Compound & Space group & System & Method & BSE refractive index at 589 nm \\
\hline
PbHfO3 & R3c & - & HSE06+BSE & 2.556 \\
ordered Ga$_{0.4}$Al$_{0.6}$N & Imm2 & 5 GPa & HSE06+BSE & 2.297 \\